Computed values

compound & system & theory & remark & result \\
\hline
clean Ir(111) surface & O atom (bonded to 3 Ir of the surface; accepting an H bond from O) of reacted H2O2 (split into H2O (on Ir) and O (on Ir)), adsorbed at a surface density of 0.98 × 10¹⁴ per cm² & r2SCAN+rVV10 & other products may be lower & shortest O–Ir bond length to the surface 2.03 Å; O-Ir bond length to surface (max) 2.08 Å; H···A contact length of the accepted hydrogen bond (D = O) 2.25 Å; z coordinate relative to the highest non-hydrogen atom of the slab without adsorbate 1.3 Å \\
bare (110) face of IrO$_{2}$ & surface O atom (bonded to 3 Ir; 3.2 Å below the surface's top heavy atom; one of 6 alike) & r2SCAN+rVV10 & the thin slab distorts & minimum bond distance r$_{min}$(O–Ir) 1.92 Å; max. O-Ir bond distance 2.00 Å \\